DFT results

[r2SCAN meta-GGA] CaY12Co6 (Im-3): average Bader charge of Ca = 0.89 e, average Bader charge of Y = 0.92 e, average Bader charge of Co = -1.92 e
[r2SCAN meta-GGA] Sc2ZrRh3Ge3 (Amm2, #38): N_3d(E_F) of Sc in states/(eV·Sc atom) = 0.48, N_4d(E_F) of Zr in states/(eV·Zr atom) = 0.76, N_4d(E_F) of Rh in states/(eV·Rh atom) = 0.56, N_4s(E_F) of Ge in states/(eV·Ge atom) = 0.029, N_4p(E_F) of Ge in states/(eV·Ge atom) = 0.23